When AlIrHfSr in #216 is calculated with vdW-DF3-opt1, the volume is 19 Å³ per atom.

We ran r2SCAN on Au2RbCsTe2Se4 in #5 (+1% uniaxial deformation along [100]) (remark: without LO-TO splitting) and found that its highest zone-center phonon is 230 cm⁻¹.

When PtTiS3Te in #156 (in the unit cell of ZrPtS3Te) is calculated with rVV10 (remark: without LO-TO splitting), the highest zone-center phonon is 280 cm⁻¹.

When Bi2Sr3Se6 in #166 (-0.5% uniaxial deformation along [1-100]) is calculated with MACE-MPA-0+D3(BJ) (machine-learned potential) (remark: without LO-TO splitting), the highest zone-center phonon is 197 cm⁻¹.

When Mg2HgCd2S5 in #160 is calculated with MACE-MPA-0 (machine-learned potential), the lowest optical phonon at the zone centre (negative if imaginary) is 24.99 cm⁻¹.

When In3Cu2TiZr2 in #38 is calculated with optB86b-vdW (remark: doubtful: it includes the strain energy of another functional's geometry), the formation energy is -0.2 eV per atom.

We ran PET-MAD-S 1.6 (machine-learned potential) on LaIrZn in P-6m2 (+0.8% uniaxial strain along [1-100]) (remark: without LO-TO splitting) and found that its highest zone-center phonon is 201 cm⁻¹.

When In3BO3 in #176 is calculated with MACE-MPA-0+D3(BJ) (machine-learned potential) (remark: doubtful: it relaxed to a cell whose proportions differ from the given one's by over 8%), the lowest optical phonon at the zone centre (negative if imaginary) is -29.03 cm⁻¹.

We ran r2SCAN on WInLu5O12 in #1 (remark: doubtful) and found that its hole mass (harmonic mean over directions) is 2.184 m_e.

We ran HSE06 on RuAl2 in Fddd (+1% biaxial strain in the (100) plane, other dimensions held) and found that its computed smallest direct gap is 1.694 eV, its energy relative to the unstrained cell is 3.906 meV/atom and its mean in-plane stress, positive in tension is 4.484 GPa.

We ran PET-OMAD-S (machine-learned potential) on Sc4Ni3Mg in #229 and found that its transverse speed of sound in a polycrystal is 3.118 km/s and its elastic Debye temperature is 405.8 K.

We ran rVV10 on ZrSeTe in #12 (-0.8% uniaxial deformation along [100]) and found that its lowest optical phonon at the zone centre (negative if imaginary) is 62.44 cm⁻¹.

When burnt lime (CaO) in #194 (+1.5% (0001) biaxial strain) is calculated with HSE06, the computed band gap is 4.7 eV. In the lab, unstrained CaO (Fm-3m) shows a band gap of 7.03 eV.

When PdVGeSi in #31 is calculated with PBEsol, the volume is 14 Å³ per atom.

We ran PBEsol on LiCaCoH6 in F-43m and found that its formation energy is -0.5 eV per atom.

We ran r2SCAN on InScSrO4 in #36 (remark: doubtful) and found that its hole mass (harmonic mean over directions) is 2.360 m_e.

We ran rVV10 on LuFClI in #160 (in the unit cell of LaFClI) and found that its computed band gap is 3.0 eV.

When Al4NiPtRh2 in #166 (+3% shear deformation between [1-100] and [0001]) is calculated with BEEF-vdW, the density of states within about 0.2 eV of the Fermi level is 0.556 states/eV per atom, the energy relative to the unstrained cell is 0.513 meV/atom and the shear stress is 0.453 GPa.

We ran r2SCAN+rVV10 on ReCoB2 in Amm2 and found that its formation energy is -0.2 eV per atom.

When SnCuO2 in #194 is calculated with LDA (remark: doubtful), the volume is 13 Å³ per atom.

We ran PET-OMat-S (machine-learned potential) on Cu3Pd2Ba in #191 and found that its bulk modulus is 83 GPa.

We ran HSE06 on B5P3AsSb in #160 and found that its formation energy is -0.2 eV per atom.

When AgMgKTe2 in #119 is calculated with PET-OMat-S (machine-learned potential) (remark: without LO-TO splitting), the highest zone-center phonon is 245 cm⁻¹.

When Zn3CuBa in #107 is calculated with r2SCAN (remark: doubtful: the differences between the cells may be largely numerical noise or rounding), the resistivity times mean free path, ρλ (mean over directions) is 12.60 10⁻¹⁶ Ω m².